{"compound": "conversion of the ring species cyclo[C(O)CHCHCHCHCH]* to cyclo[CCHCHCHCHCH]* with release of O* onto Rh(100)", "method": "r2SCAN+rVV10//rev-vdW-DF2", "remark": "the same calculation in rev-vdW-DF2 missed its lab check", "reaction barrier measured from the adsorbed reactant [eV]": 1.74}